With BEEF-vdW, we obtain for Sc2HCl (P3m1) a net spin moment of 0.00 Bohr magnetons per atom.
With vdW-DF-cx, we obtain for iodine pentafluoride (IF5) (Cm) a net spin moment of 0.00 Bohr magnetons per atom.
With r2SCAN+rVV10, we obtain for CsTmS2 (P6_3/mmc) (remark: 4f moments left out) a net spin moment of 0.00 Bohr magnetons per atom.
With DFT (r2SCAN), we obtain for Mg3NiSi2 (Pmn2_1) a net spin moment of 0.00 Bohr magnetons per atom.
Calculations on Nb3Cl7 (I4/m) with r2SCAN+rVV10 yield a net spin moment of 0.00 Bohr magnetons per atom.
With DFT (r2SCAN), we obtain for ScPdAu2 (I4/mmm) a net spin moment of 0.00 Bohr magnetons per atom.
Calculations on ZnSn(BO3)2 (R-3) with DFT (r2SCAN) yield a net spin moment of 0.00 Bohr magnetons per atom.
With DFT (r2SCAN), we obtain for beta-strontium cyanamide a net spin moment of 0.00 Bohr magnetons per atom.
Calculations on BaLaAl4 (F-43m) with DFT (r2SCAN) yield a net spin moment of 0.00 Bohr magnetons per atom.
Calculations on yttrium oxysulfide (Y2O2S) (Amm2) with DFT (r2SCAN) yield a net spin moment of 0.00 Bohr magnetons per atom.
With r2SCAN+rVV10, we obtain for SrCuBi (P6_3/mmc) a net spin moment of 0.00 Bohr magnetons per atom.
With DFT (r2SCAN), we obtain for CaY2O4 (Fd-3m) a net spin moment of 0.00 Bohr magnetons per atom.